When the (11-20) As3BGaIn surface [P3m1] (t_film = 3.9 Å) is calculated with DFT (PBEsol), the electron affinity is 3.9 eV.
We ran DFT (PBEsol) on RuSiW [P-62m] (remark: doubtful: it includes the strain energy of another functional's geometry) and found that its formation energy is -0.3 eV/atom.
When a neutral nitrogen-on-carbon antisite defect (N_C) in CN2Zr3 [P-3m1] (36-atom supercell, elemental reference states) is calculated with AM05 (remark: doubtful: it includes the strain energy of another functional's geometry), the formation energy is -1.9 eV.
We ran DFT (PBEsol) on GdTh2Fe9 [R3m] and found that its computed band gap is 0.0 eV.
When a (10-10) film of ZnO (about 11 Å thick, with Ni for the outermost Zn) is calculated with DFT (PBE), the mean distance to the nearest neighbour is 1.939 Å, the height between the outermost atoms is 9.270 Å and the distance from a replaced site to the nearest atom of the rest of the film is 1.825 Å.
We ran DFT-LDA on C2Hf3N2Ti [R3m] and found that its density of states within about 0.4 eV of the Fermi level is 0.265 states/eV per atom.
We ran PBE+D3(BJ) on Au substituting for Cu in Cu2Al3 [R-3m] (25% Au) and found that its density of states within about 0.4 eV of the Fermi level is 0.306 states/eV per atom.
We ran DFT (PBEsol) on a tin dopant on a bismuth site (Sn_Bi) in BiIn [P4/nmm] (x_Sn = 6.25%) and found that its density of states within about 0.4 eV of the Fermi level is 0.382 states/eV per atom.